DFT results

compound, symmetry, system, method, remark, result
orthorhombic AgTi₂, "Cmmm, #65", -, v2-sregTM, -, computed band gap 0.00 eV
trigonal MoO₆W₂, "P3̄1m, #162", -, revTPSS, "doubtful: the average over energy may be far from the value at the Fermi level itself, and can even change the other way", density of states within about 0.2 eV of the Fermi energy 0.438 states/eV per atom
Nb3MoN4, P-6m2, +1.5% biaxial strain in the (0001) plane, r2SCAN, -, a 2.998 Å; c-axis lattice parameter 11.03 Å; density 8.327 g/cm3; mean nearest-neighbour distance 2.206 Å; smallest first-neighbour distance of molybdenum 2.188 Å; longest center-to-vertex distance in the Mo coordination polyhedron 2.188 Å
cubic Bi₄La₃Pt₃, "I4̄3d, #220", +2% biaxial strain parallel to (001), AM05, -, density of states within about 0.4 eV of the Fermi energy 0.796 states/eV per atom
Cr4Zn2CO, P-3m1, -, HSE06, not the ground state; doubtful, computed band gap 0.00 eV
tetragonal AgCoPt₄Ru₂, "P4/mmm, #123", -, PBEsol, -, density of states within about 0.2 eV of the Fermi energy 1.166 states/eV per atom; spin polarisation of the electronic states near the Fermi level -4.21 %; G_Hill 108.2 GPa; aggregate Young's modulus Y (VRH) 284.4 GPa; second-order elastic constant C11 353.1 GPa; second-order elastic constant C12 221.7 GPa
tetragonal As₄Cd₂InV, "I4̄, #82", -, TM, -, density of states within about 0.2 eV of the Fermi energy 0.124 states/eV per atom
YNbIr2Sb2, Pmn21, -, PET-MAD-S 1.6 (machine-learned potential), -, "G_Hill 55.09 GPa; aggregate Young's modulus Y (VRH) 144.2 GPa; ν_VRH 0.308; polycrystalline P-wave velocity 4.389 km s⁻¹; speed of sound (shear waves, polycrystal) 2.310 km s⁻¹; θD from the mean sound velocity 275.7 K"
cubic Cl₆Rb₂Re, "Fm3̄m, #225", -, LDA, -, maximum site-projected spin moment 1.673 Bohr magnetons
monoclinic O₈Sr₂Zr₃, "C2/m, #12", under 4 GPa, SevenNet-0+D3(BJ) (machine-learned potential), -, atomic volume 14.9 Å^3/atom
tetragonal Hf₄N₄Zr, "I4/m, #87", "-1.5% (001) biaxial strain, out-of-plane dimension fixed", r2SCAN, -, mean nearest-neighbour distance 2.193 Å; smallest first-neighbour distance of hafnium 2.182 Å; longest center-to-vertex distance in the Hf coordination polyhedron 2.253 Å
post-perovskite Fe2O3, Cmcm, -0.8% biaxial strain in the (001) plane, rigid-ion Morse (force field), -, E(ε) − E(0) 1.785 meV per atom; average in-plane stress (tensile positive) -4.036 GPa